Computed values

compound & symmetry & functional & formation enthalpy [eV/atom] \\
\hline
Na2AgAs & Cmcm & r2SCAN & -0.47 \\
RbCaIBr$_2$ & P4mm, No. 99 & r2SCAN+rVV10 & -2.04 \\
C$_{22}$H$_{36}$N$_4$O$_{12}$ & P$\bar{1}$, No. 2 & r2SCAN+rVV10 & -0.44 \\
FeCo$_7$ & Fmmm, No. 69 & r2SCAN & -0.01 \\
Cu$_3$TeS$_2$ & C2/m, No. 12 & r2SCAN & -0.15 \\
Rb2UBr6 & P21/c, No. 14 & r2SCAN+U & -1.86 \\
YNbGe & P4/nmm, No. 129 & r2SCAN & -0.76 \\
ScZr$_2$Ni$_9$ & P4/mmm, No. 123 & r2SCAN & -0.41 \\